{"formula": "clean (110) facet of W", "case": "reaction W(CO)6 → W(CO)5* + CO* at a full inhibitor layer of (dimethylamino)trimethylsilane (bound by SiMe3(NMe2) → SiC5H14N* + ½ H2; 2.0 per nm²), 1.48 nm² surface unit cell", "xc": "optB88-vdW//r2SCAN+rVV10", "remark": "not checked against measurements; the inhibitors move aside, over an unknown barrier", "reaction energy (from the separated reactants to the adsorbed products) [eV]": -3.23}
{"formula": "clean (111) facet of Cu", "case": "reaction C8H17S* + H2 → OctSH + H* at a full inhibitor layer of 1-octanethiol (bound by OctSH → C8H17S* + ½ H2; 6.1 per nm²), 1.48 nm² surface unit cell", "xc": "optB88-vdW//r2SCAN+rVV10", "remark": "r2SCAN+rVV10 missed its lab check on layers' densities and losses", "reaction energy (from the separated reactants to the adsorbed products) [eV]": 0.77, "reaction energy (from the separated reactants to the separated products) [eV]": 2.60, "reaction energy (from the separated reactants to the separated products, with the surface annealed) [eV]": 2.39, "desorption energy of the gaseous product [eV]": 1.84}
{"formula": "amorphous HfO2 with 6.7 OH/nm²", "case": "reaction O-H* + HfCpCl3 → O-Hf(C5H5)Cl2* + HCl (HfCpCl3 = trichloro(cyclopentadienyl)hafnium) at a full inhibitor layer of aniline (bound by aniline + OH* → C6H6N* + H2O; 4.2 per nm²), 1.19 nm² surface unit cell", "xc": "rev-vdW-DF2//r2SCAN+rVV10", "remark": "not checked against measurements; one patch of a glass that a learned potential made", "reaction energy (from the separated reactants to the separated products) [eV]": 2.43}
{"formula": "clean (100) surface of TiN", "case": "reaction Mo(CO)6 → Mo(CO)5* + CO* at a full inhibitor layer of ethanol (bound by EtOH → C2H5O* + ½ H2; 6.7 per nm²), less one molecule per cell,, 1.78 nm² surface unit cell", "xc": "rev-vdW-DF2//r2SCAN+rVV10", "remark": "not checked against measurements; a product has no bond to the surface, and might desorb", "reaction energy (from the separated reactants to the adsorbed products) [eV]": 0.69}